compound	symmetry	system	theory	remark	result
tetragonal CdSiSb2	I-42d	-	DFT-HSE06	-	stiffness matrix element C44 36.22 GPa; ν_H 0.277; polycrystalline longitudinal sound velocity 4.096 km s⁻¹; shear sound speed (polycrystalline) 2.276 km s⁻¹; θ_D from elastic constants 242.4 K
monoclinic Ga7P6As	Cm	P-site S (site 4 of 6), substituted fraction x = 1/12	DFT-PBEsol	doubtful: it relaxed to a cell whose proportions differ from the given one's by over 8%	substitutional energy 0.48 eV
orthorhombic LaBiO2IBr	Imm2	-	vdW-DF-C09	-	directionally averaged hole effective mass (harmonic mean) 1.262 mₑ
trigonal Sr2PtIn6	P-3m1	(10-10) facet, film 11.4 angstroms in thickness	HSEsol	-	calculated energy gap 0.00 eV
hexagonal Sc3Hf2Sb3	P6_3/mcm	-	DFT-HSE06	-	average DOS within approximately ±0.4 eV of the Fermi level 0.426 states/eV per atom
NbCu2	P63/mmc	neutral Cu-on-Nb antisite, 36-atom cell, Cu-rich	DFT-r2SCAN	-	E_f 0.24 eV
MgCd2Zn3S6	P31m	(10-10) surface, 5.9 Å film	DFT-r2SCAN	-	CBM depth below vacuum 3.46 eV
ZnMoO4	P2/c	H substituting for O (2-fold site), 1 in 16	DFT-PBEsol	doubtful: two programs disagree under PBEsol	largest atomic spin magnetic moment 0.421 μ_B
HgZnO2	I-42d	-	DFT-r2SCAN	-	unit cell dimension a 5.012 angstrom; lattice constant c 9.235 angstrom; mass density 8.532 g/cc; avg. NN distance r_NN 2.046 angstrom; minimum distance between any two atoms 1.966 angstrom
cubic NbMo15	Pm-3m	neutral Mo-site vacancy (site 3 of 4), 32 atoms per supercell	DFT-r2SCAN	-	average DOS within approximately ±0.4 eV of the Fermi level 0.586 states/eV per atom
monoclinic Y3ScPt4Ag4	Cm	-	HSE12+SOC	-	calculated energy gap 0.00 eV
triclinic Ca3Bi3As2PSeS2	P1	-	GLLB-SC	-	directionally averaged hole effective mass (harmonic mean) 0.498 mₑ
orthorhombic Mg5Pt6Al	Immm	Pt-site Fe (13-fold site), substituted fraction x = 1/12	PBEsol+SOC	-	average DOS within approximately ±0.4 eV of the Fermi level 0.338 states/eV per atom; net spin magnetic moment per cell 2.132 μ_B; largest atomic spin magnetic moment 2.407 μ_B; maximum absolute local orbital moment 0.106 μ_B
orthorhombic MgLa2Sn8	Cmmm	Sn-site Ga (site 2 of 3), substituted fraction x = 1/24	AM05	-	average DOS within approximately ±0.4 eV of the Fermi level 0.538 states/eV per atom
SrNi2V2O8	R-3	S substituting for O (4-fold site), 1 in 32	r2SCANh	-	calculated maximum gap around the Fermi energy 3.479 eV; calculated E_gap (HOMO-LUMO) 3.479 eV; net spin magnetic moment per cell 0.000 μ_B; largest atomic spin magnetic moment 1.706 μ_B
monoclinic VFe2Pt2	C2/m	(0 0 1) facet, film 8.5 angstroms in thickness	DFT-r2SCAN	doubtful	electron work function 4.68 eV